DFT results

PBEsol ΔSCF on r2SCAN+rVV10 geometries gives a surface Ru atom (bonded to 2 H, O and 9 Ru; 1.1 Å below the adsorbate-free surface's top heavy atom) beside reacted SiH3(NMe2) (split into C2H7NSi (on Ru) and 2 × H (on Ru)) on Ru(0001), with a quarter layer of O in hcp hollows (2×2) (coverage 0.99 per nm²) (remark: its lab check passed, but had no case like this; other products may be lower) an E<sub>B</sub>(Ru 3d5/2) (E<sub>F</sub> = 0, calibrated to one experimental line) of 279.97 eV and a Ru 3d5/2 chemical shift referenced to the substrate's own Ru 3d5/2 line of -0.02 eV.